{"compound": "LiSnN", "space_group": "P6₃mc", "method": "SevenNet-l3i5 (machine-learned potential)", "atomic volume [Å³/atom]": 15}
{"compound": "BiTeF", "space_group": "P3m1", "system": "+0.8% axial strain in the [112̄0] direction", "method": "HSE06+D3", "average strain perpendicular to the loading direction [%]": -0.017}
{"compound": "Ti₃IrCuIn₃", "space_group": "P6̄", "method": "GGA-PBEsol", "elastic constant C33 [GPa]": 191.8, "elastic constant C44 [GPa]": 80.51, "Poisson's ratio (Voigt–Reuss–Hill average)": 0.272, "polycrystalline longitudinal sound velocity [km/s]": 4.874, "polycrystalline transverse sound velocity [km/s]": 2.729, "Debye temperature (elastic) [K]": 350.5}
{"compound": "AgF3", "space_group": "P6322", "method": "r²SCAN", "calculated density [g/cm³]": 5.017, "mean NN distance [Å]": 2.050, "cell parameter a [Å]": 5.042, "c-axis lattice parameter [Å]": 4.957, "average Ag-site bond length (6 nearest neighbors) [Å]": 2.050}
{"compound": "Pt₄ZnGa₃Ge₄", "space_group": "P4̄3m", "method": "GGA-PBEsol", "density of states N(E) averaged over approximately EF ± 0.4 eV [states/eV per atom]": 0.324}
{"compound": "Th₄N₄BrF₃", "space_group": "I4mm", "method": "EV93", "hole effective mass (harmonic mean over directions) [m₀]": 1.273}
{"compound": "MgBeSn₂P₂As₂", "space_group": "P1", "system": "(001) plane strained biaxially by +3%", "method": "PET-OMat-S (machine-learned potential)", "remark": "without LO-TO splitting", "highest phonon wavenumber at q = 0 (without LO–TO splitting) [cm⁻¹]": 488}
{"compound": "fluorine", "space_group": "I4/m", "method": "HSE06+D3(BJ)", "calculated E_gap [eV]": 6.9}
{"compound": "In₂GaAsBi₂", "space_group": "Cm", "method": "HSE", "remark": "doubtful: it includes the strain energy of another functional's geometry", "ΔEf [eV/atom]": 0.0}
{"compound": "NaGaSe₂", "space_group": "R3̄m", "system": "constrained to the InGaSe₂ lattice", "method": "WC", "calculated E_gap [eV]": 0.2}
{"compound": "NaLiTe", "space_group": "P4/nmm", "method": "PET-OMAD-S (machine-learned potential)", "elastic constant C44 [GPa]": 14.77, "Poisson's ratio (Voigt–Reuss–Hill average)": 0.245, "polycrystalline longitudinal sound velocity [km/s]": 3.472, "polycrystalline transverse sound velocity [km/s]": 2.017, "Debye temperature (elastic) [K]": 229.6}
{"compound": "Zr₂S", "space_group": "P6₃/mmc", "method": "LDA", "atomic volume [Å³/atom]": 19}